DFT results

r²SCAN predicts that B2 iron rhodium has a wavelength at the reflectance minimum of 580 nm and a reflectance at the local minimum of the reflection spectrum of 54 %.
r²SCAN gives La$_{2}$NiPdSb$_{2}$ (space group P$\bar{6}$m2) a ρ$_{calc}$ of 7.67 g/cm³.
r²SCAN gives RbCrSe2 (space group R3m) an E$_{hull}$ of 0.0 meV/atom, a cohesive energy of 3.41 eV atom⁻¹ and a ρ$_{calc}$ of 4.93 g/cm³.
r²SCAN+rVV10 gives C$_{8}$H$_{10}$FN$_{3}$O$_{5}$ (space group P2$_{1}$) a C 2p orbital occupancy per atom of 2.4, a DOS-weighted average of E − E$_{VBM}$ over occupied C 2p states of -5.51 eV, a H 1s orbital occupancy per atom of 0.6, a DOS-weighted average of E − E$_{VBM}$ over occupied H 1s states of -5.47 eV, an O 2p orbital occupancy per atom of 4.7 and a DOS-weighted average of E − E$_{VBM}$ over occupied O 2p states of -3.20 eV.
r²SCAN+U predicts that CaY$_{3}$Mn$_{4}$O$_{12}$ (space group Pm) has an elastic shear modulus of 71.2 GPa, a Young's modulus of elasticity of 189 GPa, a Poisson's ratio ν of 0.32, a ρ$_{calc}$ of 5.39 g/cm³, a bulk modulus −V(∂P/∂V) of 179 GPa and a universal elastic anisotropy (A$_{U}$) of 0.51.
r²SCAN gives KPb (space group I41/acd) an E$_{hull}$ of 0.0 meV/atom, a cohesive energy of 2.20 eV atom⁻¹, a ρ$_{calc}$ of 5.10 g/cm³ and a ΔH$_{f}$ (incl. SOC) of -0.391 eV atom⁻¹.
r²SCAN gives ScAl3Ge3 (space group R-3) a C$_{15}$ of -7.6 GPa.
HSE gives K$_{3}$In$_{4}$Br$_{8}$ (space group C2/m) a largest magnitude of the magnetisation integrated over one In-centred atomic sphere of 0.34 μ_B.
r²SCAN+rVV10 predicts that PdAuBi$_{4}$ (space group I4/mcm) has a DOS at E$_{F}$ of 0.44 per eV per atom.
r²SCAN+rVV10 gives Mn$_{2}$SnSe$_{4}$ (space group Pnma) a maximum spin moment within an atomic sphere of 4.37 μ_B, an avg. spin splitting (VBM − 1 eV to VBM) of 0.028 eV, an average spin splitting in the lowest 1 eV of unoccupied states of 0.023 eV and a total energy of the lowest non-AM ordering minus that of the lowest AM ordering of 4.4 meV per magnetic atom.
r²SCAN predicts that ordered Mg$_{1.5}$Zn$_{3.5}$Ag (space group R$\bar{3}$m) has a formation energy of -0.1 eV atom⁻¹.
r²SCAN+rVV10 predicts that Ca$_{5}$YTe$_{6}$ (space group C2/m) has a DOS at E$_{F}$ of 0.24 per eV per atom.
r²SCAN predicts that LaPt2GeSb (space group P21/m) has an average interband ε₂ between 800 and 2500 nm of 23.
r²SCAN+rVV10 predicts that C$_{15}$H$_{9}$NO$_{4}$ (space group P$\bar{1}$) has a mean Bader charge on carbon atoms of 0.14 e, a mean Bader charge on hydrogen atoms of 0.10 e, a mean Bader charge on oxygen atoms of -0.84 e and a mean Bader charge on nitrogen atoms of 0.35 e.
r²SCAN predicts that Ti$_{2}$Al (space group P6$_{3}$/mmc) has an absorptive part of the interband relative permittivity at 0.5 eV of 26, an absorptive part of the interband relative permittivity at 0.75 eV of 22, an absorptive part of the interband relative permittivity at 1 eV of 28, an absorptive part of the interband relative permittivity at 1.25 eV of 28, an absorptive part of the interband relative permittivity at 1.5 eV of 24 and an absorptive part of the interband relative permittivity at 2 eV of 24.
r²SCAN+SOC predicts that KHgInCl$_{6}$ (space group P$\bar{3}$1c) has a valence-band spin splitting of 0.00 meV, a VB spin-splitting coefficient α of 0.00 eV Å, a SOC-induced conduction-band spin splitting of 0.00 meV and a spin-splitting strength α in the conduction band of 0.00 eV Å.